Calculations on Sn3SiSeO7 (C2) with r2SCAN meta-GGA (remark: doubtful: the cell and its end members may not have kept one structure) yield a formation energy referenced to the C222 phases of Sn$_{3}$SiO$_{8}$ and Sn$_{3}$SiSe$_{8}$ of 177.7 meV per atom.
With DFT-LDA, we obtain for Sn$_{3}$SiSe$_{6}$O$_{2}$ (C222) (remark: doubtful: it includes the strain energy of another functional's geometry) a formation energy referenced to the C222 phases of Sn$_{3}$SiO$_{8}$ and Sn$_{3}$SiSe$_{8}$ of 92.57 meV per atom.